DFT results

According to PET-OMat-S (machine-learned potential), monoclinic Cd2Nb2S7 (#12) has a G_VRH of 10.29 GPa, an aggregate Young's modulus Y (VRH) of 27.65 GPa, a maximum zone-centre phonon frequency ω_max of the modelled cell of 421.0 cm^-1, a polycrystalline Poisson's ratio ν (Hill average) of 0.344, a longitudinal wave speed cL in a polycrystal of 3.517 km/s and a speed of sound (shear waves, polycrystal) of 1.716 km/s.
According to DFT-PBEsol, monoclinic Ba2LaTaO6 (#12) has a G_VRH of 44.54 GPa, an aggregate Young's modulus Y (VRH) of 120.1 GPa, a polycrystalline Poisson's ratio ν (Hill average) of 0.348, a longitudinal wave speed cL in a polycrystal of 5.142 km/s and a speed of sound (shear waves, polycrystal) of 2.481 km/s.
According to GFN1-xTB (tight binding), trigonal InGa5As6 (#157) has a G_VRH of 27.48 GPa, an aggregate Young's modulus Y (VRH) of 71.40 GPa, a C11 of 99.26 GPa, a C12 of 43.33 GPa, a C13 of 31.62 GPa and a C33 of 121.8 GPa.
According to Stillinger-Weber (force field), trigonal HgCd2S2Te (#156) has a G_VRH of 25.58 GPa, an aggregate Young's modulus Y (VRH) of 66.21 GPa, a C11 of 86.02 GPa, a C12 of 35.89 GPa, a C13 of 35.14 GPa and a C33 of 99.05 GPa.
According to MACE-MPA-0 (machine-learned potential), Hf2CSb (P63/mmc) has a G_VRH of 85.31 GPa, an aggregate Young's modulus Y (VRH) of 220.1 GPa, a C11 of 276.1 GPa, a C12 of 124.5 GPa, a C13 of 126.6 GPa and a C33 of 263.1 GPa.
At the DFT-PBEsol level, hexagonal ordered Rb2NaP0.5As0.5 (#187) shows a G_VRH of 9.09 GPa, an aggregate Young's modulus Y (VRH) of 22.74 GPa, a C11 of 30.76 GPa, a C12 of 11.54 GPa and a C13 of 9.20 GPa.
According to DFT-PBEsol, monoclinic ordered ScTa0.5Nb0.5O4 (#5) has a G_VRH of 62.10 GPa, an aggregate Young's modulus Y (VRH) of 165.8 GPa, a maximum zone-centre phonon frequency ω_max of the modelled cell of 801.2 cm^-1, a mixing energy relative to ScTaO4 and ScNbO4 in the C2/c structure of 0.142 meV/atom, a polycrystalline Poisson's ratio ν (Hill average) of 0.335 and a longitudinal wave speed cL in a polycrystal of 6.310 km/s.
According to PET-OMat-S (machine-learned potential), ZrNb3C3 (R3m) (remark: doubtful: the cell is unstable against strain in DFT) has a G_VRH of 81.15 GPa, an aggregate Young's modulus Y (VRH) of 215.5 GPa, a C11 of 373.9 GPa, a C12 of 120.7 GPa, a C13 of 134.2 GPa and a C33 of 352.2 GPa.
At the DFT-PBEsol level, cubic LaAu4Sb (#216) shows a G_VRH of 14.59 GPa, an aggregate Young's modulus Y (VRH) of 42.02 GPa, a C11 of 135.2 GPa, a C12 of 108.2 GPa, a C44 of 15.36 GPa and a Drude ħω_p (rms average over x, y and z) of 1.905 eV.
According to DFT-PBEsol, SrSnWO6 (P312) has a G_VRH of 40.41 GPa, an aggregate Young's modulus Y (VRH) of 105.9 GPa, a C11 of 210.4 GPa, a C12 of 111.7 GPa and a C13 of 52.09 GPa.
According to PET-OMAD-S (machine-learned potential), rhombohedral ordered Mg0.25Hg0.5Zn0.25Te (#160) has a G_VRH of 11.13 GPa, an aggregate Young's modulus Y (VRH) of 30.63 GPa, a C11 of 60.44 GPa, a C12 of 33.91 GPa, a C13 of 28.29 GPa and a C33 of 67.39 GPa.
At the MACE-MPA-0 (machine-learned potential) level, tetragonal ordered Sn0.3Si0.7 (#119) shows a G_VRH of 23.93 GPa, an aggregate Young's modulus Y (VRH) of 64.70 GPa, a C11 of 107.0 GPa, a C12 of 46.23 GPa, a C13 of 61.74 GPa and a C33 of 103.5 GPa.